antifluorite Rb2Se [Fm-3m], (111) surface plane, 18.4 Å thick film by PBE+D3(BJ) → surface energy 0.23 J/m2
fcc Ag, (001) surface plane, 8.3 Å thick film by SCC-DFTB (tight binding) → surface energy 1.19 J/m2; vs lab value: Ag (Fm-3m): mean surface energy 1.14 J/m²
O2 Sn1 [P3221], (0001) surface plane, 6.3 Å thick film by DFT-PBEsol → surface energy 0.85 J/m2
AgGaTe2 [I-42d], (110) surface, 11.1 Å film by PET-OMat-S (machine-learned potential) → surface energy 0.21 J/m2